According to PET-OMAD-S (machine-learned potential), cubic AuLuSn [F4̄3m] has a shear modulus (Hill average) of 38.22 GPa, a Young's modulus (Hill average) of 100.5 GPa, an elastic constant C11 of 138.5 GPa, an elastic constant C12 of 66.91 GPa, an elastic constant C44 of 39.93 GPa and a Poisson's ratio (Hill average) of 0.315.
According to LAK, rhombohedral ordered Ge₀.₆₂₅Si₀.₃₇₅ [R3m] (+2.25% strain along [0001], no Poisson relaxation) has a hole mass (harmonic mean over directions) of 0.131 m_e.
According to PBEsol+U, NaY2FeO6 [R-3] (+1.5% uniaxial strain along [0001]) has a largest spin moment on one atom of 3.069 μB.
According to PET-MAD-S 1.6+D3(BJ) (machine-learned potential), tetragonal ordered In₀.₅Ga₀.₅P [P4̄m2] (same cell size and shape as InGaAs₂) has a shear modulus (Hill average) of 37.20 GPa, a Young's modulus (Hill average) of 87.70 GPa, an elastic constant C11 of 99.66 GPa, an elastic constant C12 of 7.65 GPa, an elastic constant C13 of 28.08 GPa and an elastic constant C33 of 82.79 GPa.
According to PBEsol, orthorhombic O₆Sn₂TiZr [Pmm2] (remark: doubtful) has a hole mass (harmonic mean over directions) of 0.467 m_e.
At the PBEsol level, monoclinic Ca₂Ge₃H₂Zn [Pm] ((100) in-plane biaxial strain of -0.8%) shows a density of states within about 0.2 eV of the Fermi level of 0.037 states/eV per atom, an energy relative to the unstrained cell of 1.068 meV/atom and a mean in-plane stress, positive in tension of -1.252 GPa.
According to r²SCAN, tetragonal NiSe [P4₂/mmc] (uniaxial strain ∥ [001]: +3%) has a mean Fermi velocity of 1.642 10⁵ m/s, an energy relative to the unstrained cell of 5.797 meV/atom and a uniaxial stress, positive in tension of 3.763 GPa.
At the SevenNet-l3i5 (machine-learned potential) level, monoclinic CoHfNi₂Si₄ [Pm] (+1.6% strain along [100], no Poisson relaxation) shows an energy relative to the unstrained cell of 2.900 meV/atom and a uniaxial stress, positive in tension of 4.113 GPa.
Measurements on Cu2ZnSiSe4 (wurtz-stannite, Pmn21) find a band gap of 2.2 eV (300 K, indirect). At the PBE level, Cu2ZnSiSe4 [I-4] shows a computed band gap of 0.69 eV.
At the PBE level, orthorhombic ordered Sn₀.₇₅Si₀.₂₅O₂ [Cmmm] (uniaxial strain ∥ [001]: +2%) (remark: without LO-TO splitting) shows a top optical phonon of 751 cm-1.
According to PBE+D3(BJ), monoclinic MoS₄Sn [P2₁/m] ((001) in-plane biaxial strain of -0.5%) has a volume of 19.7 Å³/atom.
According to MACE-MPA-0 (machine-learned potential), orthorhombic CGeSnTi [Pmm2] (remark: doubtful: it relaxed to a cell whose proportions differ from the given one's by over 8%) has an energy of formation of 0.25 eV/atom.